Simulation summary

Compound & Space group & System & Theory & Remark & Result \\
\hline
perovskite CaTiO3 & - & (111) film clamped to the lattice of SrRuO3, space group Pc & PBEsol & not checked against measurements & calculated E_gap 2.58 eV \\
RuAl & Pm-3m & free-standing 1.94 nm thick (100) film, 13 atomic layers, both faces Al-terminated & RPBE on rescaled r²SCAN geometries & this method missed its lab check on elements' work functions & Φ 3.13 eV \\
CH3NH/CoAl(110) with mixed Al/Co termination & - & - & optB88-vdW//rev-vdW-DF2 & the same calculation in rev-vdW-DF2 missed its lab check & E_f [CH4(g)/NH3(g)/H2(g) reference] 0.25 eV \\
one W atom on free-standing graphene with a hexavacancy (one ring removed) & - & where the atom settles on the sheet & r²SCAN+rVV10 & this method missed its lab check & distance of the atom from the monolayer mid-plane 0.00 angstrom \\
P at the symmetric Σ11 (113)[1-10] tilt GB in face-centered cubic Rh & - & solute coverage 1.19 atoms/nm² & RPBE & the same calculation in r2SCAN missed its lab check & lowest segregation energy E_seg,min with respect to the most stable solute site in bulk Rh (negative if bound) -0.85 eV \\
V_O near the a-HfO2/a-In2O3 interface & - & 2.0 Å into the amorphous HfO2 from interface 1, total charge +2, reaction: H in the O vacancy + H on a nearby anion → the vacancy + H2 & r2SCAN & one path at one site in one model; the H2 is bound to the site; the end is hardly a minimum; not checked against measurements & Ea,rev 0.01 eV; reaction energy 0.87 eV \\
Co_4 on TiN(111) whose next N layer is fully replaced by O & - & putative global minimum, unreacted with the surface & r²SCAN+rVV10 & this method missed its lab check; an idealized termination & Eb/n relative to isolated adatoms (positive = attractive) 0.14 eV; average energy per atom needed to remove all atoms of the cluster from the surface to vacuum as free atoms 3.00 eV; fragmentation energy into adsorbed clusters of 2 and 2 atoms 1.26 eV \\
gaseous GeH2(OH2) & - & name: aquadihydridogermanium & binary-encounter-Bethe (BEB) theory on Hartree-Fock orbitals with an ωB97M-V threshold & not checked against measurements & total ionisation cross section σ_ion for 10 eV electrons 0.515 Å²; total ionisation cross section σ_ion for 12 eV electrons 1.27 Å²; total ionisation cross section σ_ion for 15 eV electrons 2.44 Å²; total ionisation cross section σ_ion for 20 eV electrons 3.99 Å²; total ionisation cross section σ_ion for 30 eV electrons 6.00 Å²; total ionisation cross section σ_ion for 50 eV electrons 7.20 Å² \\
gas-phase dissociative ionization e⁻ + TiCp2Me2 → TiCpMe2 + Cp⁺ + 2 e⁻ & - & - & PBE0-D3(BJ)//ωB97X-D3(BJ) & not checked against measurements & thermochemical reaction threshold ΔE(0 K) 11.33 eV \\
gaseous RuF3(OH) & - & name: trifluoro(hydroxo)ruthenium & CCSD(T)//ωB97X-D3(BJ) & not checked against measurements & VDE (anion) 4.19 eV \\
amorphous InGaZnO4 & - & O atom (bonded to 2 In and 1 Zn; to 2 In and 2 Zn without the defect; 2.70 Å from the defect) at interstitial H (charge +1; as a hydroxyl; nearest metals Zn at 2.5 Å, In at 2.6 Å, Ga at 3.0 Å, In at 3.0 Å and In at 3.2 Å) & r2SCAN & such values missed their lab check; a learned potential made the glass; includes a lasting rearrangement of the glass & ¹⁷O quadrupole coupling C_Q (eQV_zz/h) 4.12 MHz; electric field gradient asymmetry parameter 0.60 \\
Si(001) 2×1 surface with the first layer replaced by Ge, without co-adsorbates & - & reaction SiH3* → SiH2* + H* (decomposition of an adsorbed fragment; the group's H moves to a surface Ge atom that is three or more bonds from its site, and its Si atom bonds to a surface Ge atom that is two bonds from its site) at the two atoms of one dimer (Ge-SiH3 and Ge-H), periodic surface cell, 2.36 nm² & rev-vdW-DF2//r²SCAN+rVV10 & r2SCAN+rVV10 missed its lab check on barriers; a state with two lone dangling bonds may have a lower, spin-polarized form & activation energy 1.37 eV; Ea,rev 0.91 eV \\
gaseous SiCl2(NH2)⁺ & - & singlet, cation of: amidodichlorosilicon & ωB97X-D3(BJ) & - & Si–Cl distance (center to ligand) 1.950 angstrom; distance between the silicon and nitrogen atoms 1.633 angstrom; Cl–Si–Cl angle 121 °; bond angle ∠(Cl–Si–N) 120 ° \\
SiO2-covered Si(111) & - & Si atom (bonded to 4 O at 1.58 to 1.65 Å; 3.1 Å from the defect's centre; 4.7 Å into the amorphous SiO2 from the interface) at interstitial H (charge +1; 5.1 Å into the amorphous SiO2 from the interface) in a stack & PBEsol ΔSCF on HSE06 geometries & atoms' shifts narrowly missed their lab check; one small model of the interface; the frozen core made Si's shifts 12% too large in test molecules & XPS binding-energy shift of Si 2p from the same atom's defect-free value 0.72 eV; Si 2p core-level shift in the initial-state approximation, with respect to the same atom in the absence of the defect 0.76 eV; contribution of final-state screening to the silicon 2p XPS shift compared with the same atom without the defect -0.04 eV \\
amorphous Ga2O3 & - & O atom (bonded to 3 Ga; 2.92 Å from the defect) at interstitial H (charge +1; as a hydroxyl; nearest metals Ga at 2.3 Å, Ga at 2.3 Å, Ga at 2.8 Å, Ga at 2.8 Å and Ga at 3.2 Å) & LAK on r²SCAN geometries & such values missed their lab check; a learned potential made the glass & ¹⁷O quadrupole coupling C_Q (eQV_zz/h) 3.58 MHz \\
neutral Be atom interacting with a neutral Lu atom in vacuum & - & stationary Lu atom bombarded by Be at the stated lab energy, classical treatment, repulsive wall only, lowest state found & scalar-relativistic r²SCAN & not checked against measurements & nuclear contribution to the stopping cross section at 105 eV 23.3 eV Å²; nuclear contribution to the stopping cross section at 315 eV 38.3 eV Å²; nuclear contribution to the stopping cross section at 1052 eV 59.2 eV Å²; nuclear contribution to the stopping cross section at 3155 eV 78.3 eV Å² \\
the gas-phase ligand exchange AlF3 + Al(CH3)2Cl → AlClF2 + Al(CH3)2F & - & - & collision-limit rate theory on r²SCAN-D4//ωB97X-D3(BJ) & not checked against measurements; no saddle was found, and the real rate may be far lower; the pair may be trapped as a complex & log10 of the upper-bound bimolecular rate constant in cm³/(molecule·s) at 100 °C (high-pressure limit) -9.5; log10 of the upper-bound bimolecular rate constant in cm³/(molecule·s) at 200 °C (high-pressure limit) -9.5; log10 of the upper-bound bimolecular rate constant in cm³/(molecule·s) at 300 °C (high-pressure limit) -9.5; log10 of the upper-bound bimolecular rate constant in cm³/(molecule·s) at 400 °C (high-pressure limit) -9.4 \\
α-quartz SiO2(0001) with 9.7 geminal silanols per nm² & - & etch step (*O)SiF3 + H2S(g) → *OH + SiF3(SH)(g) (H2S breaking the last Si-O back bond; once the site has reacted with 1 HF), 1.44 nm² cell & HSE06-D3(BJ)//r²SCAN+rVV10 with a ωB97M-V cluster correction & r2SCAN+rVV10 missed its lab check on barriers & E(TS) − E(adsorbed reactants) 2.09 eV; TS energy relative to isolated reactants 1.65 eV; Ea,rev (from adsorbed products) 1.33 eV \\
aqueous conversion of [MnF3(OH)(H2O)2]²⁻ (octahedral, sextet) to [MnF3(OH)]²⁻ (tetrahedral, sextet) & - & balanced with H2O(l) & ωB97M-V/SMD//B3LYP-D4 with 12 explicit outer waters and a learned potential's vibrations & not checked against measurements; unsure by about 10 kJ/mol & standard Gibbs free energy change at 25 °C 5.0 kJ/mol \\
gas-phase reaction e + C2F5CN → CF3CFCN + F⁺ + 2e & - & parent molecule: pentafluoropropionitrile & ωB97M-V//ωB97X-D3(BJ) & - & thermochemical reaction threshold ΔE(0 K) 21.97 eV \\
Pt_ad on free-standing ML 2H-WSe2 & - & - & HSE06 & such values missed their lab check & trap level Et − Ev (1+/0) -0.26 eV; trap depth Ec − Et (1+/0) 2.34 eV; vacuum-aligned ε(+1/0) -5.74 eV; trap level Et − Ev (0/1-) 2.25 eV; trap depth Ec − Et (0/1-) -0.17 eV; vacuum-aligned ε(0/-1) -3.22 eV \\
Ru(0001) surface with a 1/4 ML p(2×2) oxygen adlayer in hcp hollow sites & - & O atom (bonded to C, and to 2 Ru of the surface) of intact adsorbed butanal, adsorption density 0.99 nm⁻² & r²SCAN ΔSCF on r²SCAN+rVV10 geometries & its lab check passed, but had no case like this & EB(O 1s) (EF = 0, calibrated to one experimental line) 530.52 eV \\
decomposition of adsorbed Sc(CH3)Br2 to adsorbed ScBr2 and adsorbed CH3 on Al/Sc-terminated Al3Sc(111) & - & - & optB88-vdW//rev-vdW-DF2 & this method puts whole depositions too far uphill & reaction energy relative to isolated adsorbed species, without coadsorbate interactions 0.16 eV \\
the aqueous cleavage of the Al-O bond of Al(OH)2(H2O)-OAl(OH)2(H2O) (a cluster model of Al2O3) by HBr & - & 3 further explicit waters, etchant at 1 mol/L, its parts already together, direct path with no adduct & ωB97M-V/C-PCM//B3LYP-D4 & this method missed its lab check; includes the metal's uptake of water; the metal may hold too few waters; forms with a further bridge, which can be much lower, were left out & Gibbs free energy of the reactant complex relative to the separated reactants at 25 °C -43.0 kJ/mol; G(TS) − G(separated reactants) at 25 °C for forming Al-Br and breaking Al-O 8.2 kJ/mol; relative Gibbs energy of the post-reaction complex (25 °C, separated reactants as zero) -4.7 kJ/mol \\
amorphous Si3N4 with 4.3 F and 4.3 NH per nm² & - & reaction aniline → NHPh* + H* (by N-H scission, opening one of the surface's Si-N bonds), 1.16 nm² cell, gas at 10 Pa & transition-state theory on HSE06-D3(BJ)//r²SCAN+rVV10 & r2SCAN+rVV10 missed its lab check on sticking probabilities; its edge-sharing tetrahedra may be unusually reactive; one patch of a glass that a learned potential made; the product can fall back, so it assumes a further step that takes 1 s; the slab has a lower form & log10 of the site-normalised net rate (s⁻¹) at 150 °C, parallel reactions not considered -4.3; log10 of the site-normalised net rate (s⁻¹) at 250 °C, parallel reactions not considered -3.7; log10 of the site-normalised net rate (s⁻¹) at 350 °C, parallel reactions not considered -4.1; log10 of the site-normalised net rate (s⁻¹) at 450 °C, parallel reactions not considered -5.3 \\
Hf0.5Zr0.5O2 + 6.25 at.% Ce (cation basis), orthorhombic Pbca, antipolar & - & on a (111) polar-phase template at +3% epitaxial strain, in its own energetically favored orientation, one Hf15Zr15Ce2O64 quasirandom configuration & r²SCAN+rVV10 & - & average AIM (Bader) charge of Ce 2.42 e; average AIM (Bader) charge of Hf 2.73 e; average AIM (Bader) charge of Zr 2.69 e; average AIM (Bader) charge of O -1.35 e \\
a free-standing (001) film of 6 cation layers cut from polar orthorhombic (Pca21) ZrO2 & - & polar axis c, 1×2 cell, with 2 × (OH⁻ added on the positive face and H⁺ added on the negative face), doped with 1 Ti for Zr per 53 Å² cell, dopants in the outermost cation layer at the polarization's positive face & r²SCAN on r²SCAN+rVV10 geometries & not checked against measurements & solution energy relative to rutile TiO2 and monoclinic ZrO2 -0.658 eV per Ti \\
the reaction Cu(acac)2* → Cu(CH3C(O)CHC(CH2)O)(acac)* + H* on Al-terminated θ-CuAl2(001) precovered with 2.7 C2H5 per nm² & - & 1.83 nm² cell, acac: acetylacetonate & optB88-vdW//rev-vdW-DF2 & the same calculation in rev-vdW-DF2 missed its lab check on clean surfaces' barriers; the surface itself rearranges; a bond is so stretched that an adsorbate may be little more than its pieces; it may split as it lands & intrinsic activation energy of the surface step, from the adsorbed reactant 0.84 eV \\
OSG network (SiCOH) of composition Si30C10O55H30 with a third as many CH3 groups as silicon atoms & - & one HF molecule, at the migration bottleneck of one glass model, centred 1.83 Å from the nearest atom before gas insertion, tightest contact 2.10 Å from guest F to host H & rev-vdW-DF2 on r²SCAN+rVV10 geometries & not checked against measurements; the glass is a bond-switching model; the gas only turns or shifts at the saddle; a lower path may be missing & permeation barrier (highest point on the lowest-barrier path through the glass, relative to the free gas) 0.00 eV; diffusion barrier (highest point on the lowest-barrier path through the glass, relative to the lowest-energy site) 0.45 eV \\
interstitial H near the SiO2/Si0.5Ge0.5(001) interface, with Si0.5Ge0.5 strained to match Si & - & depth of 0.4 Å in amorphous SiO2 from interface 1, 1 Si neighbor(s) in charge state +1, 1 Si neighbor(s) in charge state -1 & r2SCAN & one site in one model; shallow levels aren't counted; includes a wider rearrangement of the stack & equilibrium charge state with EF = E_VBM of Si0.5Ge0.5 1 e; charge state with the lowest formation energy for EF at the CBM of Si0.5Ge0.5 -1 e \\
gas-phase dissociative electron attachment e⁻ + BH2Ph → BH2⁻ + Ph & - & - & ωB97M-V//ωB97X-D3(BJ) & not checked against measurements; a ground state's spin is unsure & thermochemical reaction threshold ΔE(0 K) 4.93 eV \\
HCN* → CH* + N* on Al/Ni-terminated NiAl(110) & - & - & harmonic transition-state theory on RPBE//rev-vdW-DF2 & - & log₁₀ of the forward rate constant kf (s⁻¹) at 200 °C -0.8; log₁₀ of the forward rate constant kf (s⁻¹) at 300 °C 1.6; log₁₀ of the forward rate constant kf (s⁻¹) at 400 °C 3.3; log10 of the reverse rate coefficient in s⁻¹ per surface site at 300 °C, for unit coverages of the reacting species 1.1; log₁₀ of the surface reaction probability per collision from the gas phase at 300 °C -12.0 \\